r2SCAN+rVV10 shifted to the HSE06 gap predicts that C6H8Li2O10S2 [#2] has a static refractive index n(0) of 1.69, an ε_∞ of 2.85, a n(589 nm) of 1.72, a birefringence in the long-wavelength limit of 0.258, a 589 nm birefringence of 0.295 and a V_d of 29. DFT (r2SCAN) gives Ta6NbRh [#38] an interband part of Im ε(ω) at a photon energy of 0.5 eV of 59, an interband part of Im ε(ω) at a photon energy of 0.75 eV of 44, an interband part of Im ε(ω) at a photon energy of 1 eV of 39, an interband part of Im ε(ω) at a photon energy of 1.25 eV of 36, an interband part of Im ε(ω) at a photon energy of 1.5 eV of 35 and an interband part of Im ε(ω) at a photon energy of 2 eV of 24. DFT (r2SCAN) gives BaSr3F8 [#221] an electron effective mass for density of states calculations of 0.54 mₑ, a N_C (300 K) of 1e+19 per cm³, an energy of the next conduction band above the lowest one of 0.59 eV, a valence-band hole effective mass of 3.1 mₑ, a hole DOS mass m_dh of 6.4 mₑ and a N_v at room temperature of 4.1e+20 per cm³. r2SCAN+U gives CeV3(BO3)4 [#155] a calculated band-gap energy of 0.93 eV.